Computed values

| compound | symmetry | system | functional | surface energy γ [J/m²] |
|---|---|---|---|---|
| As16S17(10-3) slab | P2, #3 | - | r²SCAN+rVV10 | 0.17 |
| Sc3Mo4 | R-3m | (01-18) surface | DFT-r2SCAN | 1.80 |
| Y2InGa2(310) slab | P4/mbm, #127 | - | DFT-r2SCAN | 1.20 |
| Ni3Sn7 | Im-3m | (211) surface, no spin | DFT-r2SCAN | 0.34 |
| Cd4O3Se | I-42m | (103) surface | DFT-r2SCAN | 0.75 |
| Al2S3(0001) slab | R-3m, #166 | - | r²SCAN+rVV10 | 0.14 |
| LiScSiO4 | Pnma | (010) surface | r²SCAN+rVV10 | 1.29 |
| Be5Te3Se2(30-2) slab | C2, #5 | - | r²SCAN+rVV10 | 0.61 |
| Y2AlGe3 | Pnma | (001) surface | DFT-r2SCAN | 0.97 |
| Zr4AlN2(001) slab | Cmcm, #63 | - | DFT-r2SCAN | 1.96 |
| Ag2Ga2Te3S(001) slab | C2, #5 | - | r²SCAN+rVV10 | 0.46 |
| BaCu2Sb2 | P4/nmm | (112) surface | DFT-r2SCAN | 0.54 |